We ran HSE on Ga_Si at the NiSi2(001)/Si(001) interface (impurity sheet density 1.69×10¹⁴ cm⁻²) (remark: an idealized interface; the same calculation in r2SCAN failed its lab check) and found that its electron Schottky barrier height is 0.38 eV and its hole barrier height is 0.77 eV.